Simulation summary

| Compound | Symmetry | Case | Functional | Remark | Result |
|---|---|---|---|---|---|
| decomposition of surface-bound CH3CC to CH2CC* and H* on Ru/Si-terminated CsCl-type RuSi (110) | - | - | optB88-vdW//rev-vdW-DF2 | the same calculation in rev-vdW-DF2 missed its lab check | activation barrier from the adsorbed reactant 1.31 eV |
| amorphous indium gallium zinc oxide with an atomic ratio of In:Ga:Zn = 5:1:6 | - | In atom (bonded to 5 O at 2.06 to 2.38 Å), defect-free, quenched sample 2 | HSE06 on r2SCAN geometries | such values missed their lab check, which had only other elements; a learned potential made the glass | quadrupole coupling C_Q of ¹¹⁵In -327 MHz |
| gaseous AlHMeCl | - | name: chlorohydrido(methyl)aluminium | binary-encounter-Bethe (BEB) theory on Hartree-Fock orbitals with an ωB97M-V threshold | not checked against measurements | total electron-impact ionization cross section at 12 eV 0.192 Å²; total electron-impact ionization cross section at 15 eV 1.20 Å²; total electron-impact ionization cross section at 20 eV 3.71 Å²; total electron-impact ionization cross section at 30 eV 6.85 Å²; total electron-impact ionization cross section at 50 eV 9.14 Å²; total electron-impact ionization cross section at 70 eV 9.43 Å² |
| amorphous In-Ga-Zn oxide (In:Ga:Zn = 1:4:1) | - | Ga atom (bonded to 5 O; 3.74 Å from the defect) at an O vacancy holding one H (charge -1; as H on metal; the missing O was bonded to 3 Ga; nearest metals Ga at 1.5 Å, Ga at 1.6 Å, Ga at 2.1 Å, Ga at 2.7 Å and Ga at 3.4 Å) | DFT (r2SCAN) | such values missed their lab check; a learned potential made the glass; metals trap two of the electrons, and in HSE06 such forms are almost never as stable as charge +1 | quadrupole coupling C_Q of ⁷¹Ga 16.2 MHz; field-gradient asymmetry η 0.46 |
| clean NiAl(110) surface | - | C atom (bonded to H, O and 2 C) of intact adsorbed iPrOH, coverage 1.08 per nm² | PBEsol ΔSCF on r2SCAN+rVV10 geometries | not checked against measurements; the hole is probably overscreened in this small cell | core-level C 1s binding-energy shift (relative to C bonded to H, O and 2 C in gaseous iPrOH, after adding the adsorbate-free surface's work function) -0.62 eV |
| cassiterite (SnO2) | - | Sn-site Si, in its lowest form at each charge | HSEsol | the supercell may bias an open shell's anisotropy; not checked against measurements | slope of the formation energy with tensile biaxial strain in the (001) plane (charge +1, Fermi level at the valence band top) 145 meV/%; slope of the formation energy with tensile strain under uniaxial stress along [100] (charge +1, Fermi level at the valence band top) 29 meV/% |
| amorphous indium gallium zinc oxide with an atomic ratio of In:Ga:Zn = 2:1:1 | - | Zn atom (bonded to 4 O; to 5 O without the defect; 2.10 Å from the defect) at an O vacancy (charge +2; the missing O was bonded to 1 In, 1 Ga and 1 Zn; nearest metals Ga at 2.1 Å, Zn at 2.1 Å, In at 2.3 Å, In at 3.7 Å and In at 3.8 Å) | HSE06 on r2SCAN geometries | such values missed their lab check; a learned potential made the glass; the sign means little, as η is near 1 | quadrupole coupling C_Q of ⁶⁷Zn -18.0 MHz |
| amorphous WO3 with 4.1 OH per nm² (a model of tungsten's native oxide) versus methylated amorphous SiO2 (a model of SiOCH), with 2.8 Si-CH3 and 1.4 OH per nm² | - | initial uptake of bis(ethylcyclopentadienyl)ruthenium after the inhibitor trimethoxy(propyl)silane (100 Pa; a full layer wherever it stays), precursor at 10 Pa | transition-state theory on optB88-vdW//r2SCAN+rVV10 (no better than guessing on published processes) | r2SCAN+rVV10 missed its lab check on sticking probabilities; first steps on ideal surfaces, not a film's selectivity; one patch of a glass that a learned potential made; the slab may have a lower form; this approach missed its lab check on selectivity; uptake on SiOCH may be too high; uptake on oxidised W is rough | log10 of the uptake rate on oxidised W over that on SiOCH (250 °C) -10.4; log10 of the uptake rate on oxidised W over that on SiOCH (350 °C) -9.6 |
| ZrAl3(001) surface | No. 139 | outer planes as cut: Al2/Zr/Al/Al2 at depths of 0.0/2.1/2.2/4.3 Å, axes: 4.0 × 4.0 × 17.3 Å | RPBE//rev-vdW-DF2 | not checked against measurements | surface energy (at mid-range chemical potentials) 1.39 J/m² |
| gaseous Hf(NH2)3(NMe2) | - | name: triamido(dimethylamido)hafnium | B2GP-PLYP-D3(BJ)//ωB97X-D3(BJ) | not checked against measurements | vertical ionization energy 8.03 eV; adiabatic ionization energy 7.21 eV |
| hydroxylated (101) surface of α-cristobalite SiO2, 4.9 OH nm⁻², all single silanols | - | reaction O-HfCl3* + MeNH2 → O-HfCl2(NHMe)* + HCl (co-reactant's ligand exchange; following O-H* + HfCl4 → O-HfCl3* + HCl; the grafted Hf is bonded to one O and one OH of the surface), 1.63 nm² cell | RPBE//r2SCAN+rVV10 | r2SCAN+rVV10 missed its lab check on barriers; a lower path may exist; the saddle may be that of another motion | activation barrier (from the adsorbed state) 1.60 eV; transition-state energy (relative to the separated reactants) 0.90 eV; reverse barrier (from the adsorbed products) 0.03 eV; overall barrier (largest rise from any state to a later one, desorption included) 1.60 eV |
| Si-H cleavage reaction between the OH⁻ anion and SiGe in aqueous media (cluster model: SiH2(GeH3)-H) | - | 3 further explicit waters, etchant at 1 mol/L, associative path | r2SCAN-D4/SMD//B3LYP-D4 | this method missed its lab check | Gibbs energy of the reactant complex relative to the separated reactants (25 °C) 29.0 kJ/mol; Gibbs energy of the first transition state relative to the separated reactants (Si-O forms, 25 °C) 51.5 kJ/mol; Gibbs energy of the first intermediate relative to the separated reactants (adduct, 25 °C) 23.9 kJ/mol; Gibbs energy of the second transition state relative to the separated reactants (Si-H breaks, 25 °C) 63.5 kJ/mol; Gibbs energy of the second intermediate relative to the separated reactants (with the bond broken and a new group on the center, 25 °C) 44.9 kJ/mol; Gibbs energy of the product complex relative to the separated reactants (25 °C) -64.3 kJ/mol |
| Ge-Sn bond oxidation in GeSn (modeled as a GeH3-SnH3 cluster) by peracetic acid (PAA) in aqueous solution | - | 3 further explicit waters, etchant at 1 mol/L, one-step oxidation | LC-ωPBE-D3(BJ)/SMD//B3LYP-D4 | this method missed its lab check | Gibbs energy of the reactant complex relative to the separated reactants (25 °C) 20.7 kJ/mol; Gibbs energy of the transition state relative to the separated reactants (Ge-O forms, Sn-O forms, Ge-Sn breaks and O-O breaks, 25 °C) 163.6 kJ/mol; Gibbs energy of the product complex relative to the separated reactants (25 °C) -348.5 kJ/mol |
| β-ZrF4(100) | - | top Zr atom (originally bonded to 6 F) carrying 1 hfac (the surface has 1 F fewer), 1.54 nm² cell | r2SCAN+rVV10 | - | Bader charge of the Zr atom 2.87 e; total Bader charge of the ligands -0.60 e; outward displacement of the Zr atom 0.01 Å; length of the Zr atom's shortest bond to the surface 2.04 Å; number of the Zr atom's remaining bonds to the surface 5 |
| a-Ga2O3 | - | Ga atom (neighbours O at 1.84, 1.85, 1.86 and 1.95 Å; nearest metal Ga at 2.94 Å; 2.07 Å from the defect) at an O vacancy (charge +1; the missing O was bonded to 4 Ga; nearest metals Ga at 1.7 Å, Ga at 2.1 Å, Ga at 2.2 Å, Ga at 2.3 Å and Ga at 3.3 Å) | DFT (r2SCAN) | a learned potential made the glass; this form is never the stable one in HSE06 | net s spin on the atom (in its PAW sphere) 0.007 electrons; net p spin on the atom (in its PAW sphere) 0.010 electrons; net d spin on the atom (in its PAW sphere) 0.009 electrons |
| hydrogen-terminated Ge(110) surface | - | reaction SiH4(g) + H* → SiH3* + H2(g) (exchange with a surface group; the molecule's Si atom gives one of its own H atoms to the leaving group, and takes the surface's) at a surface Ge atom, 1.36 nm² cell | r2SCAN+rVV10 | not checked against measurements | adsorption energy before reaction (negative if bound) -0.13 eV; reaction energy (from the separated reactants to the separated products) -0.23 eV; reaction energy (from the separated reactants to the adsorbed products, before desorption) -0.26 eV; desorption energy of the gaseous product 0.03 eV |